ordered Ga$_{0.75}$Al$_{0.125}$In$_{0.125}$P in Pm; PBE; density: 3.900 g/cm^3; mean distance to the closest neighbouring atom: 2.388 Å; a: 6.808 Å; b-axis lattice constant: 3.931 Å; unit-cell parameter c: 13.05 Å; conventional unit cell angle β: 100.0 degrees
Ca$_{4}$SeO$_{3}$ in Pm$\bar{3}$m; PBEsol; density: 3.480 g/cm^3; mean distance to the closest neighbouring atom: 2.578 Å; a: 5.156 Å; average distance from Se to its 6 nearest neighbors: 2.578 Å; average distance from O to its 6 nearest neighbors: 2.578 Å
Pt8Si3Ge in P4/mmm; PBE; density: 14.74 g/cm^3; mean distance to the closest neighbouring atom: 2.496 Å; a: 5.623 Å; unit-cell parameter c: 6.121 Å; average distance from Si to its 8 nearest neighbors: 2.497 Å; average distance from Ge to its 8 nearest neighbors: 2.545 Å
niobium tungsten molybdenum sulfide (NbWMo$_{2}$S$_{8}$) in P$\bar{6}$m2; PBE+D3(BJ); density: 5.688 g/cm^3; mean distance to the closest neighbouring atom: 2.418 Å; a: 3.188 Å; unit-cell parameter c: 24.05 Å; average distance from W to its 6 nearest neighbors: 2.414 Å; average distance from Nb to its 6 nearest neighbors: 2.443 Å
ordered Sc$_{0.75}$Al$_{0.125}$In$_{0.125}$N in P2; r2SCAN; density: 4.827 g/cm^3; mean distance to the closest neighbouring atom: 2.196 Å; a: 5.472 Å; b-axis lattice constant: 6.349 Å; unit-cell parameter c: 5.496 Å; conventional unit cell angle β: 109.3 degrees
ScZr2TaO8 in I-4; PBE; density: 6.536 g/cm^3; mean distance to the closest neighbouring atom: 2.018 Å; a: 5.091 Å; unit-cell parameter c: 10.52 Å; average distance from Zr to its 4 nearest neighbors: 2.140 Å
Cs$_{2}$TiF$_{6}$ (cesium hexafluorotitanate) in P$\bar{3}$m1; PBEsol; density: 4.354 g/cm^3; mean distance to the closest neighbouring atom: 2.155 Å; a: 6.151 Å; unit-cell parameter c: 4.978 Å; average distance from Cs to its 12 nearest neighbors: 3.152 Å; vs measured: density 4.1 g/cm³, a = 6.15, c = 4.96 Å (hexagonal, X-ray diffraction)
Ti4Fe8Sn3C in Pm-3m; LDA; density: 8.709 g/cm^3; mean distance to the closest neighbouring atom: 2.419 Å; a: 5.768 Å; average distance from Sn to its 8 nearest neighbors: 2.555 Å; average distance from C to its 8 nearest neighbors: 2.338 Å
ordered Ta$_{0.5}$Nb$_{0.5}$ in Pm$\bar{3}$m; PBEsol; density: 12.93 g/cm^3; mean distance to the closest neighbouring atom: 2.838 Å; average distance from Nb to its 8 nearest neighbors: 2.838 Å; average distance from Ta to its 8 nearest neighbors: 2.838 Å
ordered TiCl$_{1.5}$IBr$_{0.5}$ in Pm; PBE+D3(BJ); density: 3.905 g/cm^3; mean distance to the closest neighbouring atom: 2.513 Å; a: 6.354 Å; b-axis lattice constant: 5.891 Å; unit-cell parameter c: 6.860 Å; conventional unit cell angle β: 117.5 degrees
Hf$_{5}$N$_{5}$S$_{2}$ in C2/m; r2SCAN; density: 9.984 g/cm^3; mean distance to the closest neighbouring atom: 2.224 Å; a: 10.86 Å; b-axis lattice constant: 3.076 Å; unit-cell parameter c: 10.88 Å; conventional unit cell angle β: 109.9 degrees
Pd$_{6}$Si$_{2}$Ge in P$\bar{6}$; PBE; density: 9.567 g/cm^3; mean distance to the closest neighbouring atom: 2.501 Å; a: 6.627 Å; unit-cell parameter c: 3.501 Å; average distance from Si to its 9 nearest neighbors: 2.531 Å; average distance from Ge to its 9 nearest neighbors: 2.692 Å
BaScAlB$_{2}$O$_{7}$ in R3; PBEsol; density: 2.965 g/cm^3; mean distance to the closest neighbouring atom: 1.580 Å; a: 5.114 Å; unit-cell parameter c: 25.44 Å; average distance from Al to its 4 nearest neighbors: 1.755 Å; average distance from Sc to its 4 nearest neighbors: 1.965 Å
ordered ZrPtSi$_{1.5}$Ge$_{0.5}$ in Pm; PBE; density: 9.103 g/cm^3; mean distance to the closest neighbouring atom: 2.570 Å; a: 5.481 Å; b-axis lattice constant: 4.060 Å; unit-cell parameter c: 5.986 Å; conventional unit cell angle β: 92.53 degrees
SnO$_{2}$ (tin dioxide) in P3$_{2}$21; PBEsol; density: 5.071 g/cm^3; mean distance to the closest neighbouring atom: 1.957 Å; a: 5.228 Å; unit-cell parameter c: 6.256 Å; average distance from Sn to its 4 nearest neighbors: 1.963 Å; vs measured: SnO2 (cassiterite, P42/mnm): density 6.99 g/cm³ (pure material)
ordered In$_{0.5}$Al$_{0.375}$Ga$_{0.125}$S$_{0.5}$Se$_{0.5}$ in Pm; PBE+D3(BJ); density: 4.336 g/cm^3; mean distance to the closest neighbouring atom: 2.478 Å; a: 6.581 Å; b-axis lattice constant: 3.800 Å; unit-cell parameter c: 16.14 Å; conventional unit cell angle β: 90.05 degrees
ordered Cu$_{2}$ZnHf$_{0.5}$Ti$_{0.5}$Se$_{4}$ in C2; PBEsol; density: 5.877 g/cm^3; mean distance to the closest neighbouring atom: 2.407 Å; a: 7.914 Å; b-axis lattice constant: 11.21 Å; unit-cell parameter c: 7.914 Å; conventional unit cell angle β: 90.03 degrees
Au$_{6}$SbAsS$_{6}$ in R3; PBEsol; density: 8.908 g/cm^3; mean distance to the closest neighbouring atom: 2.329 Å; a: 10.53 Å; unit-cell parameter c: 9.146 Å; average distance from As to its 3 nearest neighbors: 2.365 Å; average distance from Sb to its 3 nearest neighbors: 2.554 Å
ordered Ti$_{0.75}$Zr$_{0.25}$O$_{2}$ in P$\bar{4}$2m; r2SCAN; density: 4.925 g/cm^3; mean distance to the closest neighbouring atom: 1.908 Å; a: 4.862 Å; unit-cell parameter c: 5.174 Å; average distance from Ti to its 4 nearest neighbors: 1.903 Å
W$_{2}$ReMoS$_{7}$Se in Pm; PBE+D3(BJ); density: 7.512 g/cm^3; mean distance to the closest neighbouring atom: 2.407 Å; a: 5.494 Å; b-axis lattice constant: 3.154 Å; unit-cell parameter c: 12.30 Å; conventional unit cell angle β: 98.57 degrees
titanium nickel arsenide (TiNi$_{4}$As$_{2}$) in P4$_{2}$/mnm; PBEsol; density: 8.201 g/cm^3; mean distance to the closest neighbouring atom: 2.364 Å; a: 6.868 Å; unit-cell parameter c: 3.713 Å; average distance from Ti to its 18 nearest neighbors: 2.963 Å
lithium indium tungsten oxide (LiInW$_{2}$O$_{6}$) in Fm$\bar{3}$m; PBEsol; density: 8.114 g/cm^3; mean distance to the closest neighbouring atom: 2.119 Å; a: 7.826 Å; average distance from Li to its 3 nearest neighbors: 2.767 Å; average distance from In to its 3 nearest neighbors: 2.767 Å
titanium nickel cadmium silicide (Ti$_{3}$Ni$_{3}$CdSi$_{2}$) in Amm2; PBEsol; density: 6.630 g/cm^3; mean distance to the closest neighbouring atom: 2.401 Å; a: 3.199 Å; b-axis lattice constant: 11.46 Å; unit-cell parameter c: 6.669 Å; average distance from Cd to its 12 nearest neighbors: 2.789 Å
Ti$_{4}$HfRuC$_{2}$N$_{4}$ in C2; r2SCAN; density: 7.524 g/cm^3; mean distance to the closest neighbouring atom: 2.092 Å; a: 5.303 Å; b-axis lattice constant: 9.245 Å; unit-cell parameter c: 5.263 Å; conventional unit cell angle β: 109.5 degrees